At the DFT-r2SCAN level, Mo_Si at the 60° perfect dislocation in Si (Fd-3m) (Burgers vector 1/2⟨110⟩, line along ⟨110⟩, glide plane (111), core structure: glide set, with a 5/7 ring and its core atoms paired along the line, one defect per 15.4 Å of line) (remark: not checked against measurements) shows a Fermi level above the bulk VBM at which the defect at the core changes between charge states +1 and 0 of 0.30 eV.

According to DFT-r2SCAN, F_i at the Al-terminated core of the 30° Shockley partial in AlP (F-43m) (Burgers vector 1/6⟨112⟩, line along ⟨110⟩, glide plane (111), core structure: glide set, with its core atoms paired along the line, one defect per 15.5 Å of line) (remark: not checked against measurements) has an ε(+1/-1) − E_VBM in the bulk of 0.33 eV.

At the DFT-r2SCAN level, Y replacing Al at a screw-type threading dislocation with a c-type Burgers vector in AlN (P63mc) (b = [0001], u = [0001], lowest-energy core of those found, linear defect density 1/(10.0 Å)) (remark: not checked against measurements) shows a Fermi level above the bulk VBM at which the defect at the core changes between charge states 0 and -1 of 2.86 eV.

According to DFT-r2SCAN, interstitial H at the Sb core of the 30° Shockley partial in GaSb (F-43m) (Burgers vector 1/6⟨112⟩, line along ⟨110⟩, glide plane (111), core structure: glide set, with its core atoms paired along the line, one defect per 17.3 Å of line) (remark: not checked against measurements) has an ε(+1/-1) − E_VBM in the bulk of 0.31 eV.